DFT results

Task: estimate the r²SCAN result for Mg2CuZn3 in R-3m, rhombohedral.
Answer: interband ε2 (0.5 eV) 33, interband ε2 (0.75 eV) 42, interband ε2 (1 eV) 60, interband ε2 (1.25 eV) 58, interband ε2 (1.5 eV) 40 and interband ε2 (2 eV) 29

Task: estimate the r²SCAN result for Zr3Mn2Cu in P4/mmm, tetragonal.
Answer: interband ε2 (0.5 eV) 65, interband ε2 (0.75 eV) 49, interband ε2 (1 eV) 32, interband ε2 (1.25 eV) 25, interband ε2 (1.5 eV) 21 and interband ε2 (2 eV) 15

Q: What does r²SCAN give for Zr6CuZn in Pm-3?
A: The interband ε2 (3 eV) is 11 and the interband ε2 (5 eV) is 6.7.

Q: What does r²SCAN give for Ca2PtCu3Ge4 in P-4m2, tetragonal?
A: The interband ε2 (0.5 eV) is 52, the interband ε2 (0.75 eV) is 46, the interband ε2 (1 eV) is 29, the interband ε2 (1.25 eV) is 29, the interband ε2 (1.5 eV) is 19 and the interband ε2 (2 eV) is 9.1.

Q: What does r²SCAN give for TiRhIr4 in Cmmm, orthorhombic?
A: The interband ε2 (0.5 eV) is 118, the interband ε2 (0.75 eV) is 88, the interband ε2 (1 eV) is 61, the interband ε2 (1.25 eV) is 48, the interband ε2 (1.5 eV) is 49 and the interband ε2 (2 eV) is 42.

Task: estimate the r²SCAN result for Pd6Zn5 in Immm, orthorhombic.
Answer: interband ε2 (3 eV) 10 and interband ε2 (5 eV) 5.0

Task: estimate the r²SCAN result for LaPO in Cmcm, orthorhombic.
Answer: interband ε2 (3 eV) 4.0 and interband ε2 (5 eV) 5.2

Task: estimate the r²SCAN result for Ti6Pd7Al16 in Fm-3m.
Answer: interband ε2 (0.5 eV) 43, interband ε2 (0.75 eV) 31, interband ε2 (1 eV) 33, interband ε2 (1.25 eV) 29, interband ε2 (1.5 eV) 27 and interband ε2 (2 eV) 25